Calculated properties

Σ9(221)[1-10] STGB in CsCl-type RuAl with P substituted for Ru, number of solute atoms per unit GB area = 1.25 nm⁻² by RPBE (remark: not checked against measurements) => segregation energy from the same sort of site in bulk RuAl (negative if bound) (most stable site) -1.73 eV